Calculated properties

Cs2Ni(NO3)4 in P-1 / r²SCAN+rVV10 (remark: the magnetic order is undecided) / largest atomic magnetic moment: 1.63 μ_B / net magnetization: 0.08 T / energetic preference for ferromagnetism over the lowest-lying alternative ordering: 0.0 meV per magnetic atom
Ti8O2N3 (221) surface in C2/m / r2SCAN / surface formation energy: 1.6 J/m2
Na2GeTeO6 in R3, neutral O vacancy / r2SCAN / change in total cell magnetization due to one vacancy: 0.00 μ_B
alpha-Mg2GeO4, Ga substitutional on Ge / r²SCAN, against HSE06's band edges / acceptor level above the VBM: 2.03 eV / deepest defect level measured from the nearest band edge: 2.03 eV